Calculated properties

Q: What does r2SCAN give for a randomly mixed alloy of Sc5Ge1.5Ga1.5 [P6_3/mcm]?
A: The enthalpy of mixing is -10.1 meV atom⁻¹, the interaction parameter of mixing Ω_mix is -0.108 eV per shared site, the volumetric mass density is 4.43 g/cm³ and the unit-cell volume increase over the Vegard value is 0.0 %.